First-principles data

formula & space group & method & formation energy from the elements [eV/atom] \\
\hline
SnSiO4 & P63 & PBE & -1.98 \\